DFT results

BEEF-vdW predicts that orthorhombic Al$_{2}$Cu$_{2}$Pt$_{3}$Ru (Fmmm) (remark: doubtful: the cell and its end members may not have kept one structure) has an energy of mixing from Pt2CuAl and Ru2CuAl in the P4/mmm structure of 20.73 meV/atom.